Computed values

With r2SCAN+rVV10 with HSE06 band edges, we obtain for rhombohedral Sr2NBr (10-14) on cubic GaAs (110) a valence band offset ΔEv (positive if lower in the substrate) of -0.588 eV and a conduction band offset ΔEc (positive if lower in the substrate) of 0.985 eV.

With HSE06 with r2SCAN's spin-orbit shift, we obtain for an AlOCl/ZrS2 heterobilayer a calculated Eg(bottom layer) of 1.98 eV and a calculated Eg(top layer) of 7.51 eV.

Calculations on Au (001) on top of rutile-structured TiO2 (110) with r2SCAN+rVV10 yield an interlayer distance at the interface of 1.93 Å.

With r2SCAN+rVV10, we obtain for a cubic Pt (111)/tetragonal TaTe4 (100) junction, lattice match 2 a separation work of 1.64 J m⁻², a minimum interfacial distance of 2.54 Å and a work function difference (film minus the substrate) of 0.979 eV.

With r2SCAN+rVV10, we obtain for a cubic BaNbO3 (111)/hexagonal Ti (0001) junction a separation work of 2.91 J m⁻², a minimum interfacial distance of 2.07 Å and a work function difference (film minus the substrate) of -0.626 eV.

Experimentally, Cu (Fm-3m) has a mean surface energy of 1.75 J/m² (in ultra high vacuum or helium). Calculations on the bcc Cu (321) surface with r2SCAN meta-GGA yield a γ_surf of 1.70 J m⁻².

With r2SCAN+rVV10, we obtain for a hexagonal Pt2Ge (10-10)/cubic CoSi2 (110) junction, lattice match 3 a separation work of 3.32 J m⁻², a minimum interfacial distance of 2.34 Å and a work function difference (film minus the substrate) of 0.103 eV.

With r2SCAN+rVV10, we obtain for C2/c Y2SiO5(10-1) on Pnma Ca2GeO4(101) a separation work of 1.64 J m⁻², a minimum interfacial distance of 2.15 Å and an interface dipole potential step ΔV of 3.10 eV.

Calculations on a cubic Pt (111)/tetragonal Mo5Si3 (110) junction with r2SCAN+rVV10 yield a separation work of 5.01 J m⁻², a minimum interfacial distance of 2.46 Å and a work function difference (film minus the substrate) of 1.29 eV.

With r2SCAN+rVV10 with HSE06 band edges, we obtain for the hexagonal MoC (10-10)/trigonal La2O3 (0001) contact (remark: this method failed a lab check: a barrier's change between two metals on one substrate) a Schottky barrier to the conduction band of 1.76 eV and a Schottky barrier to the valence band of 3.52 eV.

With a dielectric-dependent hybrid with spin–orbit coupling, we obtain for the junction between β-Ga2O3 and β-Ga1.75Al0.25O3 grown on β-Ga2O3(−201) a conduction band offset ΔEc (positive if lower in the first layer) of 0.151 eV, a calculated Eg(first layer) of 5.05 eV and a calculated Eg(second layer) of 5.25 eV.

Calculations on a cubic Cu (100)/orthorhombic Cs2S (100) junction with r2SCAN+rVV10 (remark: this method failed a lab check: work of separation) yield a separation work of 0.356 J m⁻².

Calculations on an orthorhombic GeSe (100)/cubic Ca3PN (100) junction with r2SCAN+rVV10 yield a separation work of 1.13 J m⁻², a minimum interfacial distance of 1.81 Å and an interface dipole potential step ΔV of 1.78 eV.

Calculations on an orthorhombic YF3 (010)/cubic RbCl (100) junction with r2SCAN+rVV10 yield a separation work of 0.266 J m⁻², a minimum interfacial distance of 2.84 Å and an interface dipole potential step ΔV of 1.08 eV.

Calculations on monoclinic SrNb2O6 (101) on orthorhombic PdF4 (110) with r2SCAN+rVV10 with HSE06 band edges yield a valence band offset ΔEv (positive if lower in the substrate) of 1.25 eV and a conduction band offset ΔEc (positive if lower in the substrate) of 2.81 eV.

Calculations on P4/nmm LaOBr(001) on Pa-3 PtAs2(100) with r2SCAN+rVV10 yield a separation work of 0.643 J m⁻², a minimum interfacial distance of 2.73 Å and an interface dipole potential step ΔV of -0.390 eV.